Calculated properties

r2SCAN predicts that β-tungsten monoboride has a density of electronic states g(E) within roughly 0.2 eV on either side of the Fermi level of 0.373 states/eV per atom, an average vF of 7.040 10⁵ m/s, an intraband plasma frequency ωp (isotropic average) of 7.477 eV and a product of resistivity and electron mean free path, averaged over directions of 7.151 10⁻¹⁶ Ω m².